| Formula | Space group | Method | 400–700 nm absorption cross section per volume of a sphere in water in the small-particle limit [μm²/μm³] | 700–1350 nm absorption cross section per volume of a sphere in water in the small-particle limit [μm²/μm³] |
|---|---|---|---|---|
| Zn₃Sc₃N | Fd3̄m | r2SCAN | 20 | 4.7 |
| CaRh2Sn2 | I4/mmm | r2SCAN | 19 | 6.6 |
| Zn₈PdSc₃ | R3m | r2SCAN | 19 | 4.8 |
| La2Ni2ZnGa3 | Cmmm | r2SCAN | 20 | 6.5 |
| Sc₄SeS₃ | Pm3̄m | r2SCAN | 53 | 4.4 |
| Ga₃RhY₃Ge₂ | P6̄2m | r2SCAN | 10 | 2.7 |
| Bi₂Ir₃S₂ | C2/m | r2SCAN | 11 | 5.4 |
| BiSn₃Sc₂ | I4₁/amd | r2SCAN | 13 | 4.4 |
| Al₂Ga₃La₃ | Cmcm | r2SCAN | 16 | 6.0 |
| Sr2AuSn3 | Cm | r2SCAN | 14 | 5.2 |
| KTh2Se6 | Immm | r2SCAN+rVV10 | 14 | 2.7 |
| AgNiY₂ | P2₁/m | r2SCAN | 22 | 6.4 |
| CaLaRh2 | P4/mmm | r2SCAN | 20 | 5.8 |
| SmNiGa | Pnma | r2SCAN | 18 | 6.2 |
| Sr2In7Ga | P-4m2 | r2SCAN | 10 | 4.7 |
| Pd₅P₂ | C2/c | r2SCAN | 20 | 5.6 |
| SnPdNd | P6̄2m | r2SCAN | 12 | 3.7 |
| Ni3Cu | R-3m | r2SCAN | 19 | 3.6 |
| PdLa₂Ge | Amm2 | r2SCAN | 18 | 5.6 |
| GaV₄SiC₂ | P6̄m2 | r2SCAN | 13 | 5.3 |
| GaAg₉Mg₂ | P4/mmm | r2SCAN | 27 | 0.93 |
| PdRuYLa | F4̄3m | r2SCAN | 17 | 5.1 |
| Ba5Sn4 | C2/m | r2SCAN | 16 | 4.0 |
| Ga₂Ti | I4₁/amd | r2SCAN | 12 | 4.9 |
| In₂SrGe | P2₁/m | r2SCAN | 15 | 4.5 |
| Ti3CrIr2 | P4/mmm | r2SCAN | 9.6 | 3.7 |
| SrAuSi3 | I4mm | r2SCAN | 10 | 5.5 |
| ZnRhNi₂C | P4/mmm | r2SCAN | 20 | 5.7 |
| costibite CoSbS | - | r2SCAN | 8.3 | 1.4 |
| GaTaNi₂ | P6₃/mmc | r2SCAN | 8.0 | 4.4 |
| Pd₄ScSr₂Ge₃ | P4̄m2 | r2SCAN | 24 | 8.2 |
| YSc2MgO | P4/mmm | r2SCAN | 20 | 5.9 |